Calculated properties

At the r2SCAN+rVV10 level, initially bare α-Al2O3(1-102), after replacing 8.2 O per nm² by S (1.22 nm² cell) (remark: a rebuilt layer, which a real surface needn't reach; from a provisional projection) shows a mean ICOHP per S-Al bond, added S with 2 Al neighbors of -6.47 eV and an average S–Al ICOBI of added S atoms coordinated to 2 Al of 0.92.